Compound  Space group  Theory  Energy relative to the P6422 structure [meV/atom]
rutile (TiO2)  -  SevenNet-l3i5 (machine-learned potential)  -8.47
tetragonal CO2  P42/mnm  DFT-r2SCAN  801.7